First-principles data

Calculations on Zr₅Sn₄ in P6₃/mcm (structure optimized with r2SCAN) with GGA-PBEsol yield a ballistic conductance per area (across the (0001) plane) of 0.412 ×10¹⁵ S/m², a ballistic conductance per area (across the (10-10) plane) of 0.233 ×10¹⁵ S/m², a ballistic conductance per area (across the (11-20) plane) of 0.236 ×10¹⁵ S/m² and a ballistic conductance per area (across the (10-11) plane) of 0.372 ×10¹⁵ S/m².